Simulation summary

MoOCl4 adsorbed on a full inhibitor layer of butylphosphonic acid (bound by BuPO3H2 + OH* → PC4H10O3* + H2O; 3.4 per nm²), less one molecule per cell, on amorphous SiO2 with 4.1 OH per nm² (1.45 nm² cell) was studied in rev-vdW-DF2//r²SCAN+rVV10 (remark: not checked against measurements; one patch of a glass that a learned potential made; the slab has a lower form), where its molecular adsorption energy (negative if bound) equals -1.22 eV.